1. (11-20) In6MoO12 surface (space group R-3), top layer In, then O, O, In and O: r²SCAN outer atoms move out from slab middle (In) -0.54 Å